{"compound": "Cs3PmTm2S6", "space_group": "C2/m", "method": "r2SCAN+rVV10", "mean Bader charge (Cs) [e]": 0.78, "mean Bader charge (Pm) [e]": 1.96, "mean Bader charge (Tm) [e]": 1.99, "mean Bader charge (S) [e]": -1.38}
{"compound": "Co₂La₈C", "space_group": "C2/m, #12", "method": "r²SCAN", "theoretical band gap [eV]": 0.0}
{"compound": "alumotantite (aluminum tantalate)", "method": "HSE06", "theoretical band gap [eV]": 5.0}
{"compound": "Rh₂InTe₃", "space_group": "P-3m1, #164", "method": "r²SCAN", "mean Bader charge (In) [e]": 0.70, "mean Bader charge (Rh) [e]": -0.33, "mean Bader charge (Te) [e]": -0.01}